DFT results

formula & symmetry & method & remark & result \\
\hline
Mg$_{4}$N$_{12}$P$_{6}$Se & I$\bar{4}$3m & r2SCAN meta-GGA & - & mean electron mass 0.48 electron masses \\
Au$_{3}$LaSr & Cmcm & r2SCAN meta-GGA & metallic, and in good metals electrons carry most of the heat & bulk over shear modulus 3.09; longitudinal sound speed 2.94 km/s; transverse sound speed 1.40 km/s; mean sound speed 1.57 km/s; Debye temperature 156 K; minimum lattice thermal conductivity 0.36 W/(m K) \\